{"compound": "BaIrO6Ra2", "space_group": "#12", "method": "DFT (r2SCAN)", "ΔE for O2 release [eV per molecule]": 4.14, "weight fraction released as O2 in the first step [%]": 4.6}
{"compound": "AuMg2Zr", "space_group": "#143", "method": "DFT (r2SCAN)", "calculated energy band gap [eV]": 0.00}
{"compound": "N2WZn", "space_group": "#186", "method": "DFT (r2SCAN)", "magnetization M [μ_B/atom]": 0.00}
{"compound": "B2Mg3N4", "space_group": "#166", "method": "DFT (r2SCAN)", "magnetization M [μ_B/atom]": 0.00}